Simulation summary

β-Si3N4(0001) with 6.0 NH2 and 6.0 NH per nm², Si atom (in C5H15N2Si; bonded to 2 N and C, and to N of the surface) of the adsorbed product of the step N-H* + SiMe2(NMe2)2 → N-SiMe(NMe2)2* + CH4, coverage 0.67 per nm² by r2SCAN+rVV10 (remark: the product may have lower forms) => d(Si–N) 1.74 Å, d(Si–C) 1.87 Å, Si–N bond length to the surface 1.72 Å, vertical distance above the highest heavy atom of the adsorbate-free surface 1.7 Å